Calculated properties

* tetragonal FeRh4PdGa2 (P4/mmm): r2SCAN ratio of absorption cross-section to particle volume for a small sphere suspended in water at wavelengths of 400 to 700 nm 11 μm²/μm³, ratio of absorption cross-section to particle volume for a small sphere suspended in water at wavelengths of 700 to 1350 nm 3.4 μm²/μm³
* hexagonal LaIr2Ga9 (P6/mmm): r2SCAN V/N 18.4 Å^3/atom
* tetragonal Sr2Rh3PtSb4 (P-4m2): r2SCAN width of the hyperbolic region 0.00 eV, mean interband ε″ (800–2500 nm) 32
* monoclinic Mg3AsP (P21/m): r²SCAN+rVV10 shifted to the HSE06 gap calculated absorption onset energy minus bandgap 0.43 eV, E_onset (direct absorption, α = 10/μm) 3.34 eV, coefficient of direct absorption for 589 nm light 0.00 per μm, theoretical maximum power conversion efficiency of a 0.5 μm thick solar cell from direct absorption 10.2 %
* orthorhombic Pd2CuSn (Pmma): r2SCAN PDOS(EF) of palladium 4d orbitals per eV per atom of Pd 0.45, PDOS(EF) of copper 3d orbitals per eV per atom of Cu 0.20, PDOS(EF) of tin 5s orbitals per eV per atom of Sn 0.057, PDOS(EF) of tin 5p orbitals per eV per atom of Sn 0.78
* monoclinic K2Te2O5 (P21/c): r²SCAN shifted to the HSE06 gap E_onset (direct absorption, α = 1/μm) 4.78 eV, calculated absorption onset energy minus bandgap 0.14 eV, E_onset (direct absorption, α = 10/μm) 4.87 eV, coefficient of direct absorption for 589 nm light 0.00 per μm, theoretical maximum power conversion efficiency of a 0.5 μm thick solar cell from direct absorption 0.0 %
* Y3ZnIn2 (P4/mmm): r2SCAN principal component of the electric field gradient at the zinc site 2.93 ×10²¹ V/m², η of the EFG at Zn 0.00, absolute value of the nuclear quadrupole coupling constant of zinc 8.64 MHz, highest zero-field quadrupole resonance frequency of the Zn nuclei 2.59 MHz, principal component of the electric field gradient at the indium site -5.86 ×10²¹ V/m², η of the EFG at In 0.00
* triclinic K2Au(HF2)F4 (P-1): r2SCAN energy above the hull (EAH) 39 meV/atom, atomization energy per atom 3.38 eV atom⁻¹, D_calc 3.86 g/cm³, formation energy per atom including spin-orbit coupling -2.123 eV atom⁻¹
* orthorhombic Na2PbI4 (Cmmm): r²SCAN+rVV10 elastic stiffness C11 24.2 GPa, elastic stiffness C12 6.1 GPa, elastic stiffness C13 11.8 GPa, elastic stiffness C22 29.8 GPa, elastic stiffness C23 6.5 GPa, elastic stiffness C33 28.8 GPa
* monoclinic C7H8N2O (P21): r²SCAN+rVV10 E_f -0.22 eV atom⁻¹
* tetragonal Nb5AlAs2 (I4/mcm): r2SCAN V/N 16.6 Å^3/atom
* rhombohedral CsAsPo2 (R-3m): r²SCAN+rVV10 me* (∥ ab) 0.045 mₑ, electron effective mass along c 0.45 mₑ